First-principles data

rhombohedral MgZnO2 in R3m, rhombohedral, (11-20) facet, 8.2 Å film by SevenNet-0 (machine-learned potential) => surface energy 1.1 J/m²
indium monoantimonide, (110) facet, 11.7 Å film by SevenNet-0 (machine-learned potential) => surface energy 0.3 J/m²
orthorhombic TiWGe2Si2 in F222, orthorhombic, (110) facet, 8.2 Å film by PET-OMat-S (machine-learned potential) => surface energy 1.9 J/m²
trigonal Cd2ZnTe3 in P3m1, trigonal, (11-20) facet, 4.6 Å film by GGA-PBE => surface energy 0.2 J/m²
orthorhombic ditantalum pentoxide in Cmmm, orthorhombic, (010) facet, 6.5 Å film by PW91 (remark: doubtful: it includes the strain energy of another functional's geometry) => surface energy 0.6 J/m²
α-zirconium in P63/mmc, hexagonal, (10-10) facet, 5.5 Å film by EAM (force field) (remark: doubtful: the cell's symmetry or starting geometry may have kept it from a lower structure) => surface energy 1.6 J/m²; vs experimental value: Zr (α (hcp), P63/mmc): mean surface energy 1.9 J/m²
tetragonal FeYAsS in P4/nmm, tetragonal, (100) facet, 6.7 Å film by SevenNet-l3i5 (machine-learned potential) => surface energy -0.1 J/m²
trigonal ScInGa2O6 in P-3m1, trigonal, (10-10) facet, 5.7 Å film by GGA-PBE (remark: doubtful: it includes the strain energy of another functional's geometry) => surface energy 0.7 J/m²